Compound & Space group & Case & Functional & Result & measured \\
\hline
Sc2InN2 & I4/mmm & - & r²SCAN & volume 14.6 Å³/atom & - \\
tetragonal Co$_8$Pd & I4/mmm & compare: mixture & PBEsol against the same mixture relaxed again & energy in PBEsol above the mixture of its competing phases 47 meV per atom & - \\
tetragonal LiMgZnAlTe$_4$ & I$\bar{4}$ & - & r2SCAN+rVV10 & volume 30.1 Å³/atom & - \\
BeGa2S4 & I-4 & - & r2SCANh & calculated least direct gap 3.93 eV; calculated band gap with spin-orbit coupling 3.91 eV; density 3.43 g/cm³; energy above competing phases 6 meV/atom & - \\
orthorhombic Mo$_6$AgC & Amm2 & - & r²SCAN & density 9.83 g/cm³; energy above competing phases 96 meV/atom; cohesive energy 5.49 eV/atom; states at Fermi level 0.49 per eV per atom & - \\
tetragonal Be$_4$SiP$_4$ & P$\bar{4}$2m & - & diffusion Monte Carlo on cohesion (with LDA's fixed nodes) & cohesive energy by diffusion Monte Carlo 3.83 eV per atom & - \\
Ba3Y2P4 & P-1 & - & r²SCAN & volume 32.6 Å³/atom & - \\
chalcopyrite zinc tin arsenide & I$\bar{4}$2d & - & r2SCAN+rVV10 & formation energy -0.25 eV/atom & formation enthalpy = -58.6 kJ/mol \\
triclinic Cu$_2$SnO$_5$ & P1 & - & the learned potential PET-OMATPES, at its own relaxed structure and not DFT's & volume in a learned potential, at its own relaxed structure 11.74 Å³ per atom; formation energy in a learned potential, at its own relaxed structures -1.000 eV per atom; energy above rivals in a learned potential, at its own relaxed structures 83 meV per atom & - \\
monoclinic Au$_2$HfS$_3$ & Pm & - & r2SCAN+rVV10 & formation energy -0.89 eV/atom & - \\
monoclinic Ca$_3$ZnCoO$_6$ & Cc & - & r2SCAN+U & formation energy -2.32 eV/atom & - \\
monoclinic Pb$_5$SnO$_8$ & P2/m & - & r2SCAN+rVV10 & volume 17.6 Å³/atom & - \\